DFT results

[HSE06] Mn3PSe8 in R-3m: computed minimum direct band gap = 0.23 eV